Relaxed structures from a DFT study of CH2CHCHCO adsorbed on Al/Ru-terminated RuAl(110)

They can include metastable forms and reference structures, such as a clean host or a free molecule. Learned potentials proposed many of the starting structures, and made any amorphous part.

A slab (Al32C4H4ORu32), relaxed in rev-vdW-DF2 with the first 32 atoms held:
73
Lattice="10.3674 0 0 -3.4558 9.7744 0 0 0 22.5" pbc="T T F"
Ru 0.864 1.222 6
Al 3.456 1.222 6
Ru 6.048 1.222 6
Al 8.639 1.222 6
Al 0 3.665 6
Ru 2.592 3.665 6
Al 5.184 3.665 6
Ru 7.776 3.665 6
Ru -0.864 6.109 6
Al 1.728 6.109 6
Ru 4.32 6.109 6
Al 6.912 6.109 6
Al -1.728 8.553 6
Ru 0.864 8.553 6
Al 3.456 8.553 6
Ru 6.048 8.553 6
Al 0 0 8.116
Ru 2.592 0 8.116
Al 5.184 0 8.116
Ru 7.776 0 8.116
Ru -0.864 2.444 8.116
Al 1.728 2.444 8.116
Ru 4.32 2.444 8.116
Al 6.912 2.444 8.116
Al -1.728 4.887 8.116
Ru 0.864 4.887 8.116
Al 3.456 4.887 8.116
Ru 6.048 4.887 8.116
Ru -2.592 7.331 8.116
Al 0 7.331 8.116
Ru 2.592 7.331 8.116
Al 5.184 7.331 8.116
Ru 0.852 1.216 10.212
Al 3.461 1.224 10.227
Ru 6.036 1.22 10.193
Al 8.629 1.21 10.191
Al 5.18 3.646 10.214
Ru 2.589 3.674 10.216
Ru -0.861 6.085 10.245
Al 1.726 6.123 10.205
Ru 4.329 6.127 10.183
Al 6.917 6.112 10.204
Al -1.723 8.546 10.192
Ru 0.861 8.557 10.212
Al 3.461 8.567 10.219
Ru 6.051 8.553 10.206
Al 0.01 3.67 10.264
Ru 7.798 3.667 10.262
Al -0.005 0.023 12.338
Al 5.199 0.019 12.332
Ru 7.788 0.07 12.305
Al 1.77 2.364 12.251
Al 6.838 2.452 12.283
Al 3.45 4.929 12.265
Ru 5.969 4.938 12.266
Al 0.016 7.284 12.336
Ru 2.603 7.365 12.282
Al 5.166 7.383 12.35
Ru 7.756 7.38 12.289
Ru -0.845 9.687 12.289
Ru -0.76 2.437 12.421
Ru 4.27 2.438 12.379
Al 8.515 4.966 12.409
Ru 0.915 4.902 12.457
C -0.265 3.772 13.837
O 8.778 3.998 14.036
C 2.771 2.81 14.143
C 2.145 4.164 14.34
H 2.179 2.015 14.628
H 3.791 2.763 14.579
C 0.758 4.406 14.596
H 2.811 4.901 14.81
H 0.46 5.202 15.285

A slab (Al32C4H4ORu32), relaxed in rev-vdW-DF2 with the first 32 atoms held:
73
Lattice="10.3674 0 0 -3.4558 9.7744 0 0 0 22.5" pbc="T T F"
Ru 0.864 1.222 6
Al 3.456 1.222 6
Ru 6.048 1.222 6
Al 8.639 1.222 6
Al 0 3.665 6
Ru 2.592 3.665 6
Al 5.184 3.665 6
Ru 7.776 3.665 6
Ru -0.864 6.109 6
Al 1.728 6.109 6
Ru 4.32 6.109 6
Al 6.912 6.109 6
Al -1.728 8.553 6
Ru 0.864 8.553 6
Al 3.456 8.553 6
Ru 6.048 8.553 6
Al 0 0 8.116
Ru 2.592 0 8.116
Al 5.184 0 8.116
Ru 7.776 0 8.116
Ru -0.864 2.444 8.116
Al 1.728 2.444 8.116
Ru 4.32 2.444 8.116
Al 6.912 2.444 8.116
Al -1.728 4.887 8.116
Ru 0.864 4.887 8.116
Al 3.456 4.887 8.116
Ru 6.048 4.887 8.116
Ru -2.592 7.331 8.116
Al 0 7.331 8.116
Ru 2.592 7.331 8.116
Al 5.184 7.331 8.116
Ru 0.855 1.223 10.204
Al 3.431 1.199 10.178
Ru 6.029 1.231 10.203
Al 8.64 1.204 10.202
Al 0.014 3.67 10.199
Al 5.2 3.685 10.248
Ru 7.778 3.654 10.196
Ru -0.868 6.124 10.195
Al 1.724 6.1 10.196
Al 6.917 6.104 10.223
Ru 0.879 8.549 10.221
Ru 6.061 8.549 10.2
Al -1.725 8.552 10.247
Al 3.472 8.564 10.197
Ru 2.618 3.668 10.258
Ru 4.323 6.085 10.27
Ru 2.636 0.072 12.311
Ru -0.814 2.396 12.279
Al 6.997 2.395 12.255
Al 1.728 2.462 12.336
Al -1.672 4.832 12.266
Ru 0.803 4.933 12.283
Ru 2.497 7.422 12.268
Al 5.114 7.36 12.263
Al -3.421 9.73 12.347
Ru 4.33 9.773 12.304
Al 5.197 0.078 12.371
Ru 4.352 2.5 12.379
Al 3.315 5.01 12.425
Ru 7.731 7.277 12.358
Al -0.091 7.37 12.369
Ru 6.187 4.849 12.548
C 4.723 3.874 13.847
O 3.705 4.653 14.229
C 6.278 6.373 14.257
H 7.032 7.192 14.422
C 6.023 3.871 14.515
C 6.772 5.069 14.648
H 5.289 6.68 14.629
H 6.496 2.927 14.806
H 7.802 4.987 15.012

A slab (Al32C4H4ORu32), relaxed in rev-vdW-DF2 with the first 32 atoms held:
73
Lattice="10.3674 0 0 -3.4558 9.7744 0 0 0 22.5" pbc="T T F"
Ru 0.864 1.222 6
Al 3.456 1.222 6
Ru 6.048 1.222 6
Al 8.639 1.222 6
Al 0 3.665 6
Ru 2.592 3.665 6
Al 5.184 3.665 6
Ru 7.776 3.665 6
Ru -0.864 6.109 6
Al 1.728 6.109 6
Ru 4.32 6.109 6
Al 6.912 6.109 6
Al -1.728 8.553 6
Ru 0.864 8.553 6
Al 3.456 8.553 6
Ru 6.048 8.553 6
Al 0 0 8.116
Ru 2.592 0 8.116
Al 5.184 0 8.116
Ru 7.776 0 8.116
Ru -0.864 2.444 8.116
Al 1.728 2.444 8.116
Ru 4.32 2.444 8.116
Al 6.912 2.444 8.116
Al -1.728 4.887 8.116
Ru 0.864 4.887 8.116
Al 3.456 4.887 8.116
Ru 6.048 4.887 8.116
Ru -2.592 7.331 8.116
Al 0 7.331 8.116
Ru 2.592 7.331 8.116
Al 5.184 7.331 8.116
Ru 0.866 1.203 10.236
Ru 6.046 1.23 10.212
Al 8.638 1.224 10.199
Al 3.47 1.263 10.228
Al 0.003 3.674 10.194
Ru 2.595 3.675 10.221
Al 5.186 3.667 10.22
Ru 7.776 3.668 10.214
Ru -0.879 6.112 10.22
Al 1.723 6.113 10.207
Ru 4.315 6.099 10.2
Al 6.9 6.096 10.191
Al -1.743 8.539 10.239
Al 3.457 8.541 10.191
Ru 0.849 8.567 10.193
Ru 6.068 8.55 10.267
Ru 7.703 0.02 12.263
Al 1.694 2.44 12.274
Ru 9.456 2.509 12.273
Ru 0.879 4.862 12.298
Ru 6.058 4.917 12.303
Al 0.088 7.28 12.283
Ru 2.632 7.315 12.29
Al 5.187 7.314 12.306
Al 1.738 9.739 12.284
Al 10.241 0.102 12.4
Al 6.877 2.472 12.369
Al -1.731 4.925 12.366
Al 3.474 4.866 12.356
Ru -0.814 9.747 12.371
Ru 4.31 2.398 12.48
Ru -2.473 7.341 12.453
C -1.976 8.737 13.843
O -3.215 9.204 14.111
C 2.737 0.952 14.471
C -0.78 9.289 14.47
C 3.958 1.747 14.556
H 1.79 1.479 14.65
H 0.04 8.673 14.844
H 4.833 1.201 14.931
H 3.843 2.715 15.061

A slab (Al32C4H4ORu32), relaxed in rev-vdW-DF2 with the first 32 atoms held:
73
Lattice="10.3674 0 0 -3.4558 9.7744 0 0 0 22.5" pbc="T T F"
Ru 0.864 1.222 6
Al 3.456 1.222 6
Ru 6.048 1.222 6
Al 8.639 1.222 6
Al 0 3.665 6
Ru 2.592 3.665 6
Al 5.184 3.665 6
Ru 7.776 3.665 6
Ru -0.864 6.109 6
Al 1.728 6.109 6
Ru 4.32 6.109 6
Al 6.912 6.109 6
Al -1.728 8.553 6
Ru 0.864 8.553 6
Al 3.456 8.553 6
Ru 6.048 8.553 6
Al 0 0 8.116
Ru 2.592 0 8.116
Al 5.184 0 8.116
Ru 7.776 0 8.116
Ru -0.864 2.444 8.116
Al 1.728 2.444 8.116
Ru 4.32 2.444 8.116
Al 6.912 2.444 8.116
Al -1.728 4.887 8.116
Ru 0.864 4.887 8.116
Al 3.456 4.887 8.116
Ru 6.048 4.887 8.116
Ru -2.592 7.331 8.116
Al 0 7.331 8.116
Ru 2.592 7.331 8.116
Al 5.184 7.331 8.116
Ru 0.888 1.21 10.2
Ru 6.051 1.219 10.219
Al 8.643 1.221 10.21
Al -0.013 3.657 10.185
Ru 2.602 3.674 10.208
Al 5.18 3.661 10.215
Ru 7.763 3.66 10.193
Ru -0.878 6.122 10.249
Al 1.734 6.114 10.205
Ru 4.325 6.106 10.209
Al 6.903 6.112 10.204
Ru 6.053 8.545 10.227
Ru 0.858 8.555 10.219
Al 3.466 8.553 10.197
Al 3.484 1.242 10.252
Al -1.736 8.544 10.252
Al 10.282 0.075 12.282
Al 1.699 2.418 12.256
Ru 9.472 2.491 12.295
Ru 0.906 4.804 12.256
Ru 6.065 4.883 12.293
Al 8.611 4.888 12.285
Al 0.142 7.228 12.343
Ru 2.66 7.337 12.287
Al 1.717 9.765 12.304
Ru 4.281 9.772 12.303
Ru 2.598 0.005 12.403
Al 6.887 2.44 12.354
Al 3.48 4.893 12.355
Al 5.227 7.323 12.355
Ru 4.28 2.449 12.494
Ru -2.621 7.478 12.479
C -1.404 8.348 13.872
O -0.906 7.08 13.952
C 2.404 1.023 14.411
C 3.492 2.015 14.508
H 1.38 1.378 14.592
C -0.763 9.401 14.584
H 4.409 1.613 14.968
H 3.201 2.967 14.966
H 0.164 9.117 15.099

A slab (Al32C4H4ORu32), relaxed in rev-vdW-DF2 with the first 32 atoms held:
73
Lattice="10.3674 0 0 -3.4558 9.7744 0 0 0 22.5" pbc="T T F"
Ru 0.864 1.222 6
Al 3.456 1.222 6
Ru 6.048 1.222 6
Al 8.639 1.222 6
Al 0 3.665 6
Ru 2.592 3.665 6
Al 5.184 3.665 6
Ru 7.776 3.665 6
Ru -0.864 6.109 6
Al 1.728 6.109 6
Ru 4.32 6.109 6
Al 6.912 6.109 6
Al -1.728 8.553 6
Ru 0.864 8.553 6
Al 3.456 8.553 6
Ru 6.048 8.553 6
Al 0 0 8.116
Ru 2.592 0 8.116
Al 5.184 0 8.116
Ru 7.776 0 8.116
Ru -0.864 2.444 8.116
Al 1.728 2.444 8.116
Ru 4.32 2.444 8.116
Al 6.912 2.444 8.116
Al -1.728 4.887 8.116
Ru 0.864 4.887 8.116
Al 3.456 4.887 8.116
Ru 6.048 4.887 8.116
Ru -2.592 7.331 8.116
Al 0 7.331 8.116
Ru 2.592 7.331 8.116
Al 5.184 7.331 8.116
Ru 0.873 1.24 10.185
Al 3.473 1.226 10.221
Ru 6.072 1.202 10.225
Al 5.183 3.638 10.19
Al -0.002 3.666 10.218
Ru 2.59 3.665 10.207
Al 1.707 6.107 10.193
Ru 4.295 6.084 10.186
Al 6.894 6.09 10.22
Al -1.687 8.587 10.181
Ru 0.885 8.552 10.2
Al 3.467 8.555 10.215
Ru 6.064 8.553 10.202
Al 8.629 1.199 10.252
Ru 7.784 3.682 10.277
Ru -0.904 6.103 10.279
Al 5.083 7.327 12.173
Al 0.068 0.028 12.267
Ru 2.632 0.023 12.306
Al 5.224 0.009 12.332
Ru -0.845 2.433 12.301
Al 6.931 2.404 12.334
Al 1.749 2.451 12.346
Ru 4.367 2.463 12.308
Ru 0.88 4.908 12.292
Al 3.451 4.872 12.34
Ru 2.527 7.318 12.282
Al -0.02 7.366 12.316
Ru 7.73 7.394 12.295
Ru 5.986 4.981 12.383
Al -1.67 4.83 12.549
Ru 4.393 9.7 12.531
C 6.795 6.245 13.737
O 7.789 5.415 14.159
C 6.572 7.573 14.258
C 5.212 8.258 14.272
C 5.111 9.661 14.582
H 4.404 7.629 14.677
H 9.478 0.427 14.86
H 7.241 7.891 15.069
H 7.692 0.209 15.156
